Calculated properties

The (001) face of EuNiSi2 (space group Cmcm, no. 63) (4.0 Å film) was studied in PBEsol+U+SOC (remark: not the ground state), where its DOS within ~0.2 eV of E_F equals 0.738 states/eV per atom, its largest local spin magnetic moment μ_spin equals 6.715 μB and its maximum absolute local orbital moment equals 0.040 μB.
Within r²SCAN+D3(BJ)-ATM+SOC, the (100) face of Y2Sb (space group I4/mmm, no. 139) (8.7 Å film) is found to have a DOS within ~0.2 eV of E_F of 1.336 states/eV per atom.
Within r²SCAN+SOC, the (11-20) face of Ru3PtAl4 (space group R-3m, no. 166) (6.3 Å film) is found to have a DOS within ~0.2 eV of E_F of 0.626 states/eV per atom.
Ca3Sn (space group P6_3/mmc, no. 194) was studied in r²SCAN+SOC, where its DOS within ~0.2 eV of E_F equals 0.306 states/eV per atom.
Within rev-vdW-DF2, a sheet of WSnS4 (space group C2/m) (4 layers) is found to have a DOS within ~0.2 eV of E_F of 0.348 states/eV per atom.
Within rev-vdW-DF2, Ca3Ag2Zn (space group P4/mmm) is found to have a DOS within ~0.2 eV of E_F of 0.784 states/eV per atom.
The (110) face of MgPtAs (space group F-43m, no. 216) (12.8 Å film) was studied in r²SCAN, where its DOS within ~0.2 eV of E_F equals 0.414 states/eV per atom.
Within r²SCAN, the (110) face of Y3Au2Ge4 (space group C2/m, no. 12) (8.0 Å film) is found to have a DOS within ~0.2 eV of E_F of 0.222 states/eV per atom.
Within r²SCAN, TiRu2Al (space group P4/mmm) is found to have a DOS within ~0.2 eV of E_F of 0.598 states/eV per atom and a mean magnitude of the group velocity on the Fermi surface of 4.034 10⁵ m/s.
The (010) face of LaYNiCu (space group Amm2, no. 38) (7.5 Å film) was studied in HSE, where its DOS within ~0.2 eV of E_F equals 0.451 states/eV per atom.
YNiIn2 (space group Cmcm, no. 63) was studied in HSE, where its DOS within ~0.2 eV of E_F equals 0.384 states/eV per atom.
The (11-20) surface of InBiO2 (space group R-3m) (8.4 Å film) was studied in HISS, where its DOS within ~0.2 eV of E_F equals 0.205 states/eV per atom.
CoAgAl (space group I4mm) was studied in EV93, where its DOS within ~0.2 eV of E_F equals 0.487 states/eV per atom and its mean magnitude of the group velocity on the Fermi surface equals 4.302 10⁵ m/s.
The (110) face of Nb5Pt4Cu (space group P4/mmm, no. 123) (3.9 Å film) was studied in SG4 (remark: doubtful), where its DOS within ~0.2 eV of E_F equals 1.213 states/eV per atom.
Within GGA-PBEsol, ThCuAsO (space group P4/nmm, no. 129) is found to have a DOS within ~0.2 eV of E_F of 0.054 states/eV per atom, a polycrystalline shear modulus in the Voigt-Reuss-Hill approximation of 72.92 GPa, a modulus of elasticity (Hill average) of 186.3 GPa, a C11 of 268.5 GPa, a C12 of 82.41 GPa and a C13 of 102.9 GPa.
Within GGA-PBEsol, the (010) face of Hf2Se3 (space group P2_1/m, no. 11) (11.0 Å film) (remark: doubtful) is found to have a DOS within ~0.2 eV of E_F of 0.431 states/eV per atom.